Relaxed structures from a DFT study of the reaction O-SiH(NMe2)2* + H2O → O-SiH(NMe2)(OH)* + HNMe2 (co-reactant's ligand exchange; following O-H* + SiH(NMe2)3 → O-SiH(NMe2)2* + HNMe2; the grafted Si is bonded to one O of the surface) on amorphous InGaZnO4 with 6.9 OH per nm²

They can include metastable forms, forms that only their symmetry keeps from distorting, and reference structures, such as a clean host or a free molecule. Many lattices were held, and may come from another functional. Learned potentials proposed many of the starting structures, and made any amorphous part.

A slab (4 C, 12 Ga, 26 H, 12 In, 2 N, 55 O, 1 Si and 12 Zn atoms), relaxed in r2SCAN+rVV10 with the first 49 atoms held:
124
Lattice="10.829 0 0 0.3179 10.7511 0 0 0 27.5" pbc="T T F"
H 6.159 1.301 6.038
H 9.985 6.903 6
O 6.706 1.677 6.732
H 1.831 8.44 6.737
O 10.09 6.826 6.95
O 8.868 9.608 7.05
H 6.772 5.285 7.134
O 2.513 8.651 7.381
H 3.297 10.146 7.561
Zn 3.717 7.121 7.902
Zn 6.086 3.032 8.03
O 6.423 4.947 7.963
O 2.601 5.678 8.016
In 7.698 0.346 8.124
Zn 0.766 6.134 8.088
Ga 9.493 8.29 8.071
O 3.888 10.652 8.162
O 5.386 7.717 8.442
O 4.489 2.702 9.114
O 0.259 7.92 9.051
O 1.716 3.176 9.243
Zn 1.709 9.127 9.236
Ga 4.83 9.322 9.173
O 7.258 2.042 9.269
In 2.622 1.39 9.402
H 9.552 5.044 9.396
O 10.501 5.272 9.447
O 6.345 10.305 9.376
O 8.415 7.617 9.45
In 3.377 4.463 9.578
In 6.727 6.307 9.645
O 9.246 10.389 9.787
O 0.994 0.127 9.881
O 3.435 8.629 10.243
In 5.629 1.426 10.6
O 8.09 4.944 10.619
O 4.987 5.459 10.582
Ga 10.218 0.599 10.681
O 9.913 2.411 10.734
Zn 8.079 2.971 10.749
In 10.23 7.105 10.838
In 7.68 9.351 10.783
In 0.573 3.853 10.89
O 3.678 0.929 11.12
O 2.184 5.177 11.183
Zn 4.381 7.154 11.381
O 6.287 7.765 11.385
O 6.467 2.804 11.964
Zn 2.419 8.977 11.968
O 0.559 8.51 11.886
O 6.586 0.071 11.983
O 1.535 2.358 12.114
O 10.401 5.537 12.217
Zn 5.666 4.567 12.3
Ga 8.673 4.984 12.447
O 9.946 0.345 12.527
O 8.751 8.311 12.472
Ga 2.89 1.196 12.867
O 3.326 7.33 12.92
Ga 7.088 7.544 13.092
Ga 10.263 9.335 13.094
O 8.897 3.296 13.206
O 7.165 5.712 13.229
In 2.32 5.437 13.277
O 3.037 10.114 13.315
In 10.743 2.181 13.44
In 6.544 1.249 13.619
O 4.264 4.599 13.683
O 4.452 1.635 13.887
O 5.997 8.472 14.247
Zn 4.076 8.653 14.187
O 1.624 1.337 14.454
O 0.994 4.078 14.522
Ga 4.716 3.218 14.789
O 1.348 6.628 14.807
O 10.753 9.619 14.85
O 6.605 2.941 15.034
Ga 8.41 3.39 15.025
O 7.724 10.749 15.092
Zn 1.834 10.298 15.17
H 1.86 7.338 15.259
O 9.738 2.121 15.458
O 9.178 4.973 15.517
Ga 7.028 9.143 15.646
Ga 0.258 5.382 15.737
O 8.351 7.863 15.664
O 2.868 8.744 15.749
Zn 9.198 0.322 15.751
H 5.19 6.886 15.807
In 1.444 2.556 16.099
O 3.594 3.091 16.301
H 3.714 6.03 16.291
Zn 10.275 8.429 16.299
H 5.329 5.254 16.441
C 4.773 6.201 16.548
Ga 8.584 6.321 16.674
H 3.231 8.96 16.651
H 3.662 3.85 16.895
O 1.23 0.68 17.005
O 10.42 6.683 16.997
O 1.015 4.303 17.2
O 6.124 9.136 17.213
O 9.912 10.065 17.395
H 0.415 0.45 17.48
N 4.94 6.707 17.894
H 0.495 4.362 18.008
O 7.554 5.649 17.96
H 6.713 6.14 18.046
H 9.217 9.987 18.056
Si 5.212 8.37 18.283
H 4.433 0.33 18.366
N 3.714 9.248 18.382
H 2.362 7.638 18.527
H 2.696 0.457 18.674
H 3.373 5.555 18.752
H 1.655 9.237 18.78
H 5.005 4.836 18.859
C 4.441 5.779 18.899
C 3.907 10.616 18.881
C 2.539 8.618 18.978
H 5.86 8.349 19.623
H 4.564 6.196 19.902
H 4.108 10.625 19.964
H 2.624 8.494 20.069

A slab (4 C, 12 Ga, 26 H, 12 In, 2 N, 55 O, 1 Si and 12 Zn atoms), relaxed in r2SCAN+rVV10 with the first 49 atoms held:
124
Lattice="10.829 0 0 0.3179 10.7511 0 0 0 27.5" pbc="T T F"
H 6.159 1.301 6.038
H 9.985 6.903 6
O 6.706 1.677 6.732
H 1.831 8.44 6.737
O 10.09 6.826 6.95
O 8.868 9.608 7.05
H 6.772 5.285 7.134
O 2.513 8.651 7.381
H 3.297 10.146 7.561
Zn 3.717 7.121 7.902
Zn 6.086 3.032 8.03
O 6.423 4.947 7.963
O 2.601 5.678 8.016
In 7.698 0.346 8.124
Zn 0.766 6.134 8.088
Ga 9.493 8.29 8.071
O 3.888 10.652 8.162
O 5.386 7.717 8.442
O 4.489 2.702 9.114
O 0.259 7.92 9.051
O 1.716 3.176 9.243
Zn 1.709 9.127 9.236
Ga 4.83 9.322 9.173
O 7.258 2.042 9.269
In 2.622 1.39 9.402
H 9.552 5.044 9.396
O 10.501 5.272 9.447
O 6.345 10.305 9.376
O 8.415 7.617 9.45
In 3.377 4.463 9.578
In 6.727 6.307 9.645
O 9.246 10.389 9.787
O 0.994 0.127 9.881
O 3.435 8.629 10.243
In 5.629 1.426 10.6
O 8.09 4.944 10.619
O 4.987 5.459 10.582
Ga 10.218 0.599 10.681
O 9.913 2.411 10.734
Zn 8.079 2.971 10.749
In 10.23 7.105 10.838
In 7.68 9.351 10.783
In 0.573 3.853 10.89
O 3.678 0.929 11.12
O 2.184 5.177 11.183
Zn 4.381 7.154 11.381
O 6.287 7.765 11.385
O 6.467 2.804 11.964
Zn 2.419 8.977 11.968
O 0.564 8.509 11.881
O 6.576 0.068 11.982
O 1.537 2.361 12.124
O 10.405 5.533 12.22
Zn 5.667 4.575 12.294
Ga 8.676 4.976 12.443
O 8.763 8.313 12.438
O 9.952 0.348 12.526
Ga 2.893 1.195 12.868
O 3.3 7.323 12.907
Ga 7.112 7.541 13.1
Ga 10.268 9.336 13.085
O 8.905 3.292 13.209
O 7.173 5.706 13.227
In 2.292 5.438 13.279
O 3.049 10.108 13.327
In 10.752 2.174 13.458
In 6.523 1.251 13.611
O 4.26 4.627 13.673
O 4.441 1.663 13.89
O 5.983 8.476 14.224
Zn 4.072 8.61 14.184
O 1.641 1.34 14.468
O 0.969 4.061 14.542
Ga 4.725 3.254 14.777
O 1.299 6.605 14.814
O 10.793 9.637 14.832
O 6.594 2.93 15.043
Ga 8.399 3.346 15.019
O 7.427 0.027 15.069
Zn 1.878 10.297 15.172
H 1.836 7.313 15.253
O 8.413 7.871 15.387
O 9.744 2.106 15.466
O 9.131 4.915 15.586
Ga 7.082 9.141 15.563
O 2.807 8.652 15.717
Zn 9.221 0.309 15.755
Ga 0.22 5.358 15.762
In 1.5 2.565 16.112
Zn 10.308 8.408 16.227
O 3.622 3.198 16.304
Ga 8.497 6.385 16.517
H 4.351 0.076 16.649
H 3.162 8.75 16.633
H 3.674 3.985 16.86
O 1.354 0.685 17.034
O 10.324 6.683 16.975
O 1.003 4.302 17.213
O 6.33 9.007 17.219
O 9.909 10.011 17.369
H 0.558 0.453 17.534
H 5.688 1.848 17.627
O 7.131 6.139 17.645
H 4.711 7.088 17.651
H 6.732 7.013 17.781
Si 5.14 9.971 17.776
H 0.503 4.348 18.035
H 9.197 9.908 18.009
H 3.06 6.979 18.284
N 3.891 8.906 18.333
C 4.039 7.458 18.426
C 5.9 1.579 18.665
H 6.996 1.537 18.787
H 1.855 8.996 18.882
N 5.265 0.319 19.003
H 2.768 10.494 19.124
C 2.826 9.408 19.193
H 5.531 2.39 19.308
H 4.429 7.138 19.404
H 2.99 9.124 20.243
C 5.826 10.646 20.366
H 5.354 9.679 20.553
H 6.902 10.545 20.583
H 5.095 0.62 21.081

A slab (4 C, 12 Ga, 26 H, 12 In, 2 N, 55 O, 1 Si and 12 Zn atoms), relaxed in r2SCAN+rVV10 with the first 49 atoms held:
124
Lattice="10.829 0 0 0.3179 10.7511 0 0 0 27.5" pbc="T T F"
H 6.159 1.301 6.038
H 9.985 6.903 6
O 6.706 1.677 6.732
H 1.831 8.44 6.737
O 10.09 6.826 6.95
O 8.868 9.608 7.05
H 6.772 5.285 7.134
O 2.513 8.651 7.381
H 3.297 10.146 7.561
Zn 3.717 7.121 7.902
Zn 6.086 3.032 8.03
O 6.423 4.947 7.963
O 2.601 5.678 8.016
In 7.698 0.346 8.124
Zn 0.766 6.134 8.088
Ga 9.493 8.29 8.071
O 3.888 10.652 8.162
O 5.386 7.717 8.442
O 4.489 2.702 9.114
O 0.259 7.92 9.051
O 1.716 3.176 9.243
Zn 1.709 9.127 9.236
Ga 4.83 9.322 9.173
O 7.258 2.042 9.269
In 2.622 1.39 9.402
H 9.552 5.044 9.396
O 10.501 5.272 9.447
O 6.345 10.305 9.376
O 8.415 7.617 9.45
In 3.377 4.463 9.578
In 6.727 6.307 9.645
O 9.246 10.389 9.787
O 0.994 0.127 9.881
O 3.435 8.629 10.243
In 5.629 1.426 10.6
O 8.09 4.944 10.619
O 4.987 5.459 10.582
Ga 10.218 0.599 10.681
O 9.913 2.411 10.734
Zn 8.079 2.971 10.749
In 10.23 7.105 10.838
In 7.68 9.351 10.783
In 0.573 3.853 10.89
O 3.678 0.929 11.12
O 2.184 5.177 11.183
Zn 4.381 7.154 11.381
O 6.287 7.765 11.385
O 6.467 2.804 11.964
Zn 2.419 8.977 11.968
O 0.563 8.512 11.879
O 6.577 0.07 11.981
O 1.539 2.362 12.124
O 10.403 5.532 12.218
Zn 5.667 4.574 12.296
Ga 8.675 4.975 12.444
O 8.762 8.314 12.442
O 9.949 0.351 12.527
Ga 2.898 1.195 12.869
O 3.303 7.321 12.906
Ga 7.11 7.541 13.1
Ga 10.267 9.338 13.085
O 8.904 3.295 13.219
O 7.173 5.706 13.229
In 2.299 5.431 13.279
O 3.057 10.107 13.324
In 10.754 2.176 13.457
In 6.539 1.256 13.61
O 4.263 4.62 13.677
O 4.451 1.658 13.887
O 5.99 8.471 14.235
Zn 4.079 8.608 14.181
O 1.643 1.337 14.466
O 0.97 4.058 14.542
Ga 4.728 3.245 14.781
O 1.3 6.602 14.803
O 10.797 9.638 14.829
O 6.599 2.93 15.048
Ga 8.405 3.353 15.032
O 7.435 0.024 15.066
H 1.837 7.312 15.239
Zn 1.884 10.294 15.167
O 8.423 7.871 15.412
O 9.75 2.107 15.47
O 9.137 4.917 15.61
Ga 7.091 9.14 15.573
O 2.803 8.644 15.704
Zn 9.227 0.308 15.755
Ga 0.229 5.357 15.762
In 1.488 2.555 16.115
Zn 10.324 8.411 16.228
O 3.614 3.19 16.299
H 4.34 0.054 16.646
Ga 8.521 6.392 16.55
H 3.16 8.733 16.621
H 3.66 3.977 16.856
O 1.358 0.674 17.035
O 10.352 6.688 16.981
O 1.011 4.299 17.214
O 6.341 9.017 17.232
O 9.921 10.014 17.37
H 0.56 0.438 17.533
H 4.736 7.062 17.589
H 5.59 1.855 17.686
O 7.165 6.149 17.692
H 6.761 7.021 17.823
Si 5.12 9.949 17.777
H 0.511 4.35 18.035
H 9.208 9.908 18.009
H 3.073 6.92 18.185
N 3.883 8.853 18.301
C 4.044 7.405 18.36
C 5.747 1.596 18.736
H 1.833 8.914 18.805
H 6.83 1.631 18.937
N 5.184 0.292 19.027
H 2.731 10.408 19.119
C 2.794 9.32 19.152
H 4.417 7.063 19.337
H 5.274 2.375 19.351
H 2.935 9.001 20.195
C 5.68 10.625 20.401
H 5.276 9.621 20.55
H 6.742 10.607 20.691
H 4.844 0.555 21.091

A slab (4 C, 12 Ga, 26 H, 12 In, 2 N, 55 O, 1 Si and 12 Zn atoms), relaxed in r2SCAN+rVV10 with the first 49 atoms held:
124
Lattice="10.829 0 0 0.3179 10.7511 0 0 0 27.5" pbc="T T F"
H 6.159 1.301 6.038
H 9.985 6.903 6
O 6.706 1.677 6.732
H 1.832 8.44 6.737
O 10.09 6.826 6.95
O 8.868 9.608 7.05
H 6.772 5.285 7.134
O 2.513 8.651 7.381
H 3.297 10.146 7.561
Zn 3.717 7.121 7.902
Zn 6.086 3.032 8.03
O 6.423 4.947 7.963
O 2.601 5.678 8.016
In 7.698 0.346 8.124
Zn 0.766 6.134 8.088
Ga 9.493 8.29 8.071
O 3.888 10.652 8.162
O 5.386 7.717 8.442
O 4.489 2.702 9.114
O 0.259 7.92 9.051
O 1.716 3.176 9.243
Zn 1.709 9.127 9.236
Ga 4.83 9.322 9.173
O 7.258 2.042 9.269
In 2.622 1.39 9.402
H 9.552 5.044 9.396
O 10.501 5.272 9.447
O 8.415 7.617 9.45
O 6.345 10.305 9.376
In 3.377 4.463 9.578
In 6.727 6.307 9.645
O 9.246 10.39 9.787
O 0.994 0.127 9.881
O 3.435 8.628 10.243
In 5.629 1.426 10.6
O 8.09 4.944 10.619
O 4.987 5.459 10.582
Ga 10.218 0.599 10.681
O 9.913 2.411 10.734
Zn 8.079 2.971 10.749
In 10.23 7.105 10.838
In 7.68 9.351 10.783
In 0.573 3.853 10.89
O 3.678 0.929 11.12
O 2.184 5.177 11.183
Zn 4.381 7.154 11.381
O 6.286 7.765 11.385
O 6.467 2.804 11.964
Zn 2.419 8.978 11.968
O 0.56 8.511 11.888
O 6.598 0.075 11.976
O 1.521 2.365 12.14
O 10.389 5.519 12.215
Zn 5.675 4.574 12.289
O 9.961 0.362 12.541
Ga 8.671 4.928 12.483
O 8.769 8.313 12.491
Ga 2.892 1.191 12.867
O 3.333 7.329 12.919
Ga 7.105 7.529 13.059
Ga 10.288 9.353 13.109
O 7.168 5.706 13.228
In 2.31 5.436 13.268
O 3.044 10.101 13.333
O 8.886 3.306 13.366
In 10.745 2.223 13.508
In 6.639 1.303 13.581
O 4.232 4.561 13.613
O 4.489 1.583 13.838
Zn 4.14 8.637 14.16
O 6.058 8.411 14.264
O 1.648 1.353 14.477
O 1.01 4.086 14.554
Ga 4.709 3.182 14.707
O 1.341 6.649 14.783
O 6.584 2.982 14.945
O 10.828 9.625 14.864
O 7.515 0.024 15.022
Zn 1.941 10.309 15.207
Ga 8.388 3.402 15.276
H 1.888 7.317 15.251
O 9.793 2.152 15.548
O 9.162 5.068 15.605
Ga 6.972 9.262 15.646
Zn 9.291 0.329 15.732
H 6.03 5.562 15.707
Ga 0.278 5.405 15.752
O 2.958 8.702 15.759
H 4.32 5.935 15.914
O 8.327 8.08 16.043
In 1.591 2.583 16.132
O 3.709 3.077 16.277
C 5.284 5.901 16.436
Zn 10.364 8.528 16.393
H 3.517 8.86 16.535
Ga 8.687 6.446 16.782
H 5.531 6.923 16.754
H 4.128 3.708 16.924
O 5.664 9.55 16.891
O 10.521 6.754 17.029
H 5.468 10.487 16.995
O 1.517 0.697 17.061
H 7.312 1.182 17.247
O 1.063 4.337 17.183
H 5.836 2.143 17.27
O 10.111 10.203 17.443
H 0.714 0.45 17.548
N 7.614 3.249 17.606
N 5.201 4.984 17.589
C 6.809 2.016 17.745
H 9.418 2.214 17.987
H 3.224 5.559 18.038
H 0.747 4.478 18.079
H 9.434 10.11 18.121
O 7.726 5.915 18.214
H 9.484 3.961 18.285
Si 6.754 4.644 18.316
C 8.865 3.07 18.382
C 4.195 5.498 18.54
H 6.665 1.755 18.804
H 4.453 6.502 18.907
H 8.657 2.898 19.449
H 4.102 4.824 19.394
H 6.474 4.265 19.722

A slab (4 C, 12 Ga, 28 H, 12 In, 2 N, 56 O, 1 Si and 12 Zn atoms), relaxed in r2SCAN+rVV10 with the first 49 atoms held:
127
Lattice="10.829 0 0 0.3179 10.7511 0 0 0 30" pbc="T T F"
H 6.159 1.301 6.038
H 9.985 6.903 6
O 6.706 1.677 6.732
H 1.832 8.44 6.737
O 10.09 6.826 6.95
O 8.868 9.608 7.05
H 6.772 5.285 7.134
O 2.513 8.651 7.381
H 3.297 10.146 7.561
Zn 3.717 7.121 7.902
Zn 6.086 3.032 8.03
O 6.423 4.947 7.963
O 2.601 5.678 8.016
In 7.698 0.346 8.124
Zn 0.766 6.134 8.088
Ga 9.493 8.29 8.071
O 3.888 10.652 8.162
O 5.386 7.717 8.442
O 4.489 2.702 9.114
O 0.259 7.92 9.051
O 1.716 3.176 9.243
Zn 1.709 9.127 9.236
Ga 4.83 9.322 9.173
O 7.258 2.042 9.269
In 2.622 1.39 9.402
H 9.552 5.044 9.396
O 10.501 5.272 9.447
O 8.415 7.617 9.45
O 6.345 10.305 9.376
In 3.377 4.463 9.578
In 6.727 6.307 9.645
O 9.246 10.39 9.787
O 0.994 0.127 9.881
O 3.435 8.628 10.243
In 5.629 1.426 10.6
O 8.09 4.944 10.619
O 4.987 5.459 10.582
Ga 10.218 0.599 10.681
O 9.913 2.411 10.734
Zn 8.079 2.971 10.749
In 10.23 7.105 10.838
In 7.68 9.351 10.783
In 0.573 3.853 10.89
O 3.678 0.929 11.12
O 2.184 5.177 11.183
Zn 4.381 7.154 11.381
O 6.286 7.765 11.385
O 6.467 2.804 11.964
Zn 2.419 8.978 11.968
O 0.56 8.506 11.891
O 6.592 0.074 11.978
O 1.527 2.36 12.138
O 10.407 5.542 12.223
Zn 5.667 4.569 12.278
Ga 8.676 4.985 12.441
O 9.961 0.349 12.535
O 8.762 8.313 12.483
Ga 2.887 1.192 12.872
O 3.306 7.323 12.91
Ga 7.094 7.544 13.078
Ga 10.286 9.342 13.112
O 8.909 3.309 13.209
O 7.17 5.711 13.23
In 2.283 5.445 13.278
O 3.022 10.114 13.33
In 10.759 2.176 13.495
In 6.539 1.246 13.613
O 4.23 4.576 13.606
O 4.452 1.638 13.887
O 5.999 8.465 14.197
Zn 4.082 8.632 14.174
O 1.655 1.356 14.497
O 0.979 4.079 14.555
Ga 4.705 3.246 14.753
O 1.329 6.61 14.848
O 10.776 9.627 14.876
Ga 8.399 3.382 15.016
O 7.36 0.039 15.144
O 6.59 2.937 15.053
Zn 1.889 10.318 15.248
H 1.852 7.305 15.307
O 9.699 2.109 15.45
O 9.093 4.987 15.566
H 4.121 6.051 15.741
Ga 6.874 9.196 15.676
Zn 9.176 0.315 15.778
Ga 0.204 5.37 15.766
H 5.815 5.554 15.804
O 8.261 7.983 15.827
O 2.905 8.711 15.765
In 1.622 2.608 16.136
O 3.71 3.24 16.341
Zn 10.244 8.473 16.346
C 5.017 6.045 16.372
H 3.506 8.853 16.517
H 6.075 1.427 16.606
H 5.304 7.083 16.568
Ga 8.527 6.379 16.682
O 5.583 9.268 16.944
H 4.054 4.009 16.967
O 10.358 6.7 17
O 1.477 0.725 17.066
H 4.698 1.839 17.132
O 0.89 4.259 17.209
H 5.491 10.209 17.204
O 5.404 1.182 17.262
O 10.007 10.129 17.425
H 0.687 0.508 17.583
N 4.732 5.321 17.626
H 2.726 5.98 17.666
H 8.406 3.536 17.927
O 7.425 5.885 17.99
H 7.667 1.927 18.116
H 0.426 4.292 18.051
H 9.356 10.072 18.132
C 3.611 5.996 18.31
C 7.846 2.893 18.612
H 3.849 7.041 18.55
Si 6.183 5.139 18.67
N 6.606 3.522 19.001
H 3.364 5.475 19.238
H 8.49 2.697 19.486
H 5.563 1.788 19.592
H 5.759 5.776 19.941
C 5.853 2.768 19.986
H 4.94 3.306 20.263
H 6.439 2.617 20.906

A slab (4 C, 12 Ga, 28 H, 12 In, 2 N, 56 O, 1 Si and 12 Zn atoms), relaxed in r2SCAN+rVV10 with the first 49 atoms held:
127
Lattice="10.829 0 0 0.3179 10.7511 0 0 0 30" pbc="T T F"
H 6.159 1.301 6.038
H 9.985 6.903 6
O 6.706 1.677 6.732
H 1.832 8.44 6.737
O 10.09 6.826 6.95
O 8.868 9.608 7.05
H 6.772 5.285 7.134
O 2.513 8.651 7.381
H 3.297 10.146 7.561
Zn 3.717 7.121 7.902
Zn 6.086 3.032 8.03
O 6.423 4.947 7.963
O 2.601 5.678 8.016
In 7.698 0.346 8.124
Zn 0.766 6.134 8.088
Ga 9.493 8.29 8.071
O 3.888 10.652 8.162
O 5.386 7.717 8.442
O 4.489 2.702 9.114
O 0.259 7.92 9.051
O 1.716 3.176 9.243
Zn 1.709 9.127 9.236
Ga 4.83 9.322 9.173
O 7.258 2.042 9.269
In 2.622 1.39 9.402
H 9.552 5.044 9.396
O 10.501 5.272 9.447
O 8.415 7.617 9.45
O 6.345 10.305 9.376
In 3.377 4.463 9.578
In 6.727 6.307 9.645
O 9.246 10.39 9.787
O 0.994 0.127 9.881
O 3.435 8.628 10.243
In 5.629 1.426 10.6
O 8.09 4.944 10.619
O 4.987 5.459 10.582
Ga 10.218 0.599 10.681
O 9.913 2.411 10.734
Zn 8.079 2.971 10.749
In 10.23 7.105 10.838
In 7.68 9.351 10.783
In 0.573 3.853 10.89
O 3.678 0.929 11.12
O 2.184 5.177 11.183
Zn 4.381 7.154 11.381
O 6.286 7.765 11.385
O 6.467 2.804 11.964
Zn 2.419 8.978 11.968
O 0.559 8.507 11.889
O 6.593 0.072 11.982
O 1.524 2.363 12.139
O 10.408 5.551 12.224
Zn 5.661 4.56 12.294
Ga 8.678 4.989 12.437
O 9.966 0.357 12.537
O 8.76 8.319 12.484
Ga 2.885 1.193 12.869
O 3.302 7.32 12.907
Ga 7.095 7.545 13.077
Ga 10.285 9.352 13.103
O 8.918 3.322 13.21
O 7.178 5.714 13.24
In 2.304 5.424 13.28
O 3.024 10.11 13.327
In 10.771 2.189 13.524
In 6.535 1.26 13.609
O 4.244 4.578 13.633
O 4.454 1.638 13.863
O 5.994 8.435 14.224
Zn 4.08 8.637 14.157
O 1.661 1.35 14.494
O 0.989 4.062 14.548
Ga 4.669 3.226 14.796
O 1.447 6.535 14.939
O 10.782 9.62 14.869
O 6.584 2.947 15.043
Ga 8.387 3.372 15.007
O 7.337 0.041 15.156
Zn 1.887 10.322 15.251
O 9.664 2.089 15.442
H 1.912 7.291 15.36
O 9.109 4.948 15.623
Ga 6.881 9.192 15.678
Zn 9.166 0.301 15.774
Ga 0.245 5.323 15.792
H 5.838 5.629 15.839
H 4.131 6.102 15.8
O 8.277 7.981 15.812
O 2.932 8.725 15.775
In 1.781 2.603 16.137
Zn 10.278 8.469 16.335
O 3.764 3.213 16.384
C 5.037 6.106 16.409
H 3.535 8.901 16.518
H 6.061 1.329 16.61
Ga 8.572 6.388 16.661
H 5.308 7.129 16.67
O 10.394 6.695 16.989
O 5.627 9.253 16.993
O 1.489 0.708 17.058
H 4.704 1.878 17.078
O 0.902 4.202 17.244
H 5.511 10.194 17.247
O 5.39 1.203 17.299
H 4.425 4.388 17.316
O 9.988 10.109 17.424
H 0.687 0.522 17.567
N 4.77 5.341 17.661
H 2.743 5.939 17.708
H 8.418 3.577 17.931
H 0.272 4.077 17.961
O 7.451 5.992 18.012
H 7.58 2.015 18.08
H 9.319 10.02 18.111
C 3.612 5.959 18.367
C 7.858 2.932 18.613
H 3.859 6.988 18.634
Si 6.289 5.221 18.759
N 6.684 3.62 19.114
H 3.386 5.39 19.269
H 8.529 2.653 19.44
H 5.495 1.942 19.575
H 5.784 5.908 19.966
C 5.896 2.84 20.055
H 5.059 3.432 20.437
H 6.508 2.54 20.918

A slab (4 C, 12 Ga, 28 H, 12 In, 2 N, 56 O, 1 Si and 12 Zn atoms), relaxed in r2SCAN+rVV10 with the first 49 atoms held:
127
Lattice="10.829 0 0 0.3179 10.7511 0 0 0 30" pbc="T T F"
H 6.159 1.301 6.038
H 9.985 6.903 6
O 6.706 1.677 6.732
H 1.832 8.44 6.737
O 10.09 6.826 6.95
O 8.868 9.608 7.05
H 6.772 5.285 7.134
O 2.513 8.651 7.381
H 3.297 10.146 7.561
Zn 3.717 7.121 7.902
Zn 6.086 3.032 8.03
O 6.423 4.947 7.963
O 2.601 5.678 8.016
In 7.698 0.346 8.124
Zn 0.766 6.134 8.088
Ga 9.493 8.29 8.071
O 3.888 10.652 8.162
O 5.386 7.717 8.442
O 4.489 2.702 9.114
O 0.259 7.92 9.051
O 1.716 3.176 9.243
Zn 1.709 9.127 9.236
Ga 4.83 9.322 9.173
O 7.258 2.042 9.269
In 2.622 1.39 9.402
H 9.552 5.044 9.396
O 10.501 5.272 9.447
O 8.415 7.617 9.45
O 6.345 10.305 9.376
In 3.377 4.463 9.578
In 6.727 6.307 9.645
O 9.246 10.39 9.787
O 0.994 0.127 9.881
O 3.435 8.628 10.243
In 5.629 1.426 10.6
O 8.09 4.944 10.619
O 4.987 5.459 10.582
Ga 10.218 0.599 10.681
O 9.913 2.411 10.734
Zn 8.079 2.971 10.749
In 10.23 7.105 10.838
In 7.68 9.351 10.783
In 0.573 3.853 10.89
O 3.678 0.929 11.12
O 2.184 5.177 11.183
Zn 4.381 7.154 11.381
O 6.286 7.765 11.385
O 6.467 2.804 11.964
Zn 2.419 8.978 11.968
O 0.559 8.503 11.896
O 6.583 0.067 11.984
O 1.531 2.362 12.135
O 10.407 5.55 12.223
Zn 5.663 4.559 12.29
Ga 8.679 4.989 12.441
O 9.977 0.352 12.542
O 8.754 8.319 12.499
Ga 2.892 1.198 12.871
O 3.315 7.326 12.917
Ga 7.084 7.544 13.072
Ga 10.285 9.347 13.113
O 8.915 3.306 13.187
O 7.173 5.714 13.236
In 2.317 5.428 13.278
O 3.023 10.117 13.32
In 10.778 2.197 13.517
In 6.544 1.261 13.609
O 4.256 4.578 13.635
O 4.459 1.641 13.876
O 6.003 8.427 14.244
Zn 4.086 8.667 14.156
O 1.658 1.351 14.495
O 1.022 4.072 14.529
Ga 4.686 3.233 14.808
O 1.42 6.562 14.921
O 10.768 9.586 14.89
O 6.601 2.937 15.047
Ga 8.398 3.381 14.991
O 7.391 0.021 15.111
Zn 1.87 10.327 15.257
O 9.677 2.108 15.442
H 1.873 7.318 15.35
O 9.134 4.995 15.483
H 3.971 6.213 15.717
Ga 6.869 9.229 15.688
Zn 9.203 0.308 15.759
Ga 0.238 5.327 15.758
H 5.698 5.807 15.769
O 2.941 8.762 15.782
O 8.203 7.985 16.013
In 1.816 2.614 16.129
C 4.878 6.27 16.319
O 3.788 3.257 16.399
Zn 10.214 8.459 16.386
H 5.106 7.312 16.547
H 3.557 9.001 16.498
H 6.209 1.557 16.711
Ga 8.545 6.306 16.658
O 5.564 9.426 16.941
O 10.359 6.662 17.002
O 1.508 0.725 17.061
H 4.831 1.985 17.199
O 0.872 4.191 17.21
H 5.556 10.364 17.229
H 4.431 4.546 17.317
O 5.579 1.387 17.43
O 10.008 10.133 17.433
H 0.704 0.552 17.57
N 4.656 5.546 17.601
H 2.564 5.869 17.636
O 7.394 5.487 17.8
H 0.234 4.055 17.918
H 9.329 10.088 18.113
C 3.429 6.062 18.27
H 3.536 7.135 18.44
Si 6.123 5.784 18.715
H 6.714 3.083 19.042
H 5.93 7.184 19.139
H 3.294 5.543 19.221
C 6.291 3.356 20.01
N 5.978 4.775 20.058
H 5.392 2.742 20.155
H 7.014 3.096 20.794
C 5.397 5.208 21.313
H 5.224 6.287 21.307
H 4.437 4.709 21.509
H 6.068 4.975 22.151
